Calculated properties

TiMo4Al in C2/m by r²SCAN => permittivity at 633 nm (ε1) 8.4, permittivity at 633 nm (ε2) 30
orthorhombic Mg5Pd6Al in Immm, no. 71 by r²SCAN => permittivity at 633 nm (ε1) -8.9, permittivity at 633 nm (ε2) 6.3
hexagonal Ca3PtAl3Ge2 in P-62m, no. 189 by r²SCAN => permittivity at 633 nm (ε1) 6.8, permittivity at 633 nm (ε2) 19
rock-salt germanium(II) sulfide by r²SCAN => permittivity at 633 nm (ε1) 18, permittivity at 633 nm (ε2) 40
NiRh2B2 in C2/c by r²SCAN => permittivity at 633 nm (ε1) 0.25, permittivity at 633 nm (ε2) 24
Mg5Ga4Ge in P4/mmm by r²SCAN => permittivity at 633 nm (ε1) -17, permittivity at 633 nm (ε2) 5.2
tetragonal Zr2Fe2Ga in P4/mbm, no. 127 by r²SCAN => permittivity at 633 nm (ε1) 1.7, permittivity at 633 nm (ε2) 23
V2GaC MAX phase by r²SCAN => permittivity at 633 nm (ε1) 11, permittivity at 633 nm (ε2) 18
RhPd2Pt in P4/mmm by r²SCAN => permittivity at 633 nm (ε1) -22, permittivity at 633 nm (ε2) 25
orthorhombic ordered Mg1.5Zn1.5Al4 in Immm, no. 71 by r²SCAN => permittivity at 633 nm (ε1) -34, permittivity at 633 nm (ε2) 43
orthorhombic Sc2Pd2In in Immm, no. 71 by r²SCAN => permittivity at 633 nm (ε1) -1.7, permittivity at 633 nm (ε2) 15
tetragonal CaCoRuC2 in I-4m2, no. 119 by r²SCAN => permittivity at 633 nm (ε1) 3.6, permittivity at 633 nm (ε2) 13
rhombohedral La8Ir3PdTe4 in R-3m, no. 166 by r²SCAN+rVV10 => permittivity at 633 nm (ε1) 11, permittivity at 633 nm (ε2) 5.4
monoclinic LaYNi in P21/m, no. 11 by r²SCAN => permittivity at 633 nm (ε1) -1.3, permittivity at 633 nm (ε2) 18
cubic Ca3Pt4Sn4 in I-43m, no. 217 by r²SCAN => permittivity at 633 nm (ε1) 0.63, permittivity at 633 nm (ε2) 19
rhombohedral TlEuS2 in R-3m, no. 166 by r²SCAN+rVV10 => permittivity at 633 nm (ε1) 4.2, permittivity at 633 nm (ε2) 1.3
monoclinic Ca8PdIn2 in C2/m, no. 12 by r²SCAN => permittivity at 633 nm (ε1) -6.5, permittivity at 633 nm (ε2) 11
Sr4Fe3O10 in I4/mmm by r²SCAN+U => permittivity at 633 nm (ε1) 3.2, permittivity at 633 nm (ε2) 3.4
tetragonal BaCa2Zn in P4mm, no. 99 by r²SCAN => permittivity at 633 nm (ε1) -8.6, permittivity at 633 nm (ε2) 8.0
tetragonal ScZr2InN in P4/mmm, no. 123 by r²SCAN => permittivity at 633 nm (ε1) 16, permittivity at 633 nm (ε2) 18
tetragonal VWMo6 in P4/mmm, no. 123 by r²SCAN => permittivity at 633 nm (ε1) -2.3, permittivity at 633 nm (ε2) 29
orthorhombic Hf6ZrNb in Amm2, no. 38 by r²SCAN => permittivity at 633 nm (ε1) -5.3, permittivity at 633 nm (ε2) 23
monoclinic Hf3MoB4 in Pm, no. 6 by r²SCAN => permittivity at 633 nm (ε1) 9.4, permittivity at 633 nm (ε2) 18
rhombohedral BaCa2Mg2Ga2 in R-3m, no. 166 by r²SCAN => permittivity at 633 nm (ε1) 2.9, permittivity at 633 nm (ε2) 19
monoclinic Hf2RhAu6 in C2/m, no. 12 by r²SCAN => permittivity at 633 nm (ε1) 5.1, permittivity at 633 nm (ε2) 22
LiCaAlSi2 in I-4m2 by r²SCAN => permittivity at 633 nm (ε1) 13, permittivity at 633 nm (ε2) 20
orthorhombic Nb3PdC in Cmcm, no. 63 by r²SCAN => permittivity at 633 nm (ε1) 0.50, permittivity at 633 nm (ε2) 27
orthorhombic NiIrGe2 in Pmc21, no. 26 by r²SCAN => permittivity at 633 nm (ε1) 4.9, permittivity at 633 nm (ε2) 22
cubic CoNiZnAl in F-43m, no. 216 by r²SCAN => permittivity at 633 nm (ε1) -7.6, permittivity at 633 nm (ε2) 19
tetragonal PrCo2B2C in I4/mmm, no. 139 by r²SCAN => permittivity at 633 nm (ε1) -1.4, permittivity at 633 nm (ε2) 24
orthorhombic La3SiN in Pnma, no. 62 by r²SCAN+rVV10 => permittivity at 633 nm (ε1) 2.4, permittivity at 633 nm (ε2) 16
tetragonal TiPd2Bi in P4/mmm, no. 123 by r²SCAN => permittivity at 633 nm (ε1) -1.2, permittivity at 633 nm (ε2) 32